First-principles data

With rev-vdW-DF2, we obtain for the Sc-terminated ScSi(010) slab with F substituted at one Sc site 2.6 Å below the surface (axes c < a < b, F relaxes off the site) a signed vertical distance of F above the clean slab's top atoms of -3.46 Å, an off-center displacement of F of 2.14 Å, a minimum F–Sc interatomic distance of 2.17 Å, a minimum F–Si interatomic distance of 2.53 Å, a F Bader charge of -0.85 e and a largest shift in a host atom's position of 0.26 Å.
Calculations on a 4-atom Sn cluster on α-cristobalite SiO2(101) with 4.9 single silanols per nm² (lowest form found, unreacted with the surface) with PBEsol (remark: the same calculation in r2SCAN+rVV10 missed its lab check) yield an energy released per atom when isolated adatoms aggregate into the cluster (positive if exothermic) of 1.91 eV and a dissociation energy into adsorbed 2-atom and 2-atom clusters of 4.06 eV.